Calculated properties

formula	space group	experiment	functional	theoretical bandgap energy [eV]
Cu2FeGaO4	P2/m	CuGa0.5Fe0.5O2 (alloy, delafossite, R-3m): optical gap 3.4 eV (film, direct)	hybrid DFT (HSE06)	2.04
TiSn4Ge3O12	R-3	-	DD-RSH-CAM with spin-orbit coupling	3.45
NaInSe2	I4_1/amd	-	r2SCAN+rVV10	1.22
As4S5 (tetraarsenic pentasulfide)	P2_1/m	-	r2SCAN+rVV10	1.95
Y3O3(OH)Se	R-3m	-	G0W0 with spin-orbit coupling	3.85
Zn26PdO27	I4/mmm	-	r2SCANh	1.43
Ga15RuN16	Cm	-	hybrid DFT (HSE06)	1.41
Cu3ZnGa2Si5AsP12	I-4	-	DD-r2SCANH with spin-orbit coupling	1.16
MnRh2Ga2Al2	P4mm	-	hybrid DFT (HSE06)	0.00
Ga2Ir3Se4	P2_1/c	-	hybrid DFT (HSE06)	0.50
Ni9O14	C2	-	r2SCAN+U	0.52
Sr2NCl (strontium nitride chloride)	R-3m	-	DFT (r2SCAN)	2.21
BiO(AsO4)	C2/c	-	hybrid DFT (HSE06)	2.42
In3GaSeS5	P3m1	-	hybrid DFT (HSE06)	1.22
PbGd15O24	P1	-	hybrid DFT (HSE06)	2.17
BSCl	Pnma	-	hybrid DFT (HSE06)	3.92